Simulation summary

compound & symmetry & theory & result \\
\hline
La2ZnIn & Fm-3m & DFT-r2SCAN & nearest neighbours (La–In) 3.36 Å; nearest neighbours (La–Zn) 3.36 Å \\
HgI$_{2}$ & I4$_{1}$/amd & r2SCAN+rVV10 & nearest neighbours (Hg–I) 2.81 Å \\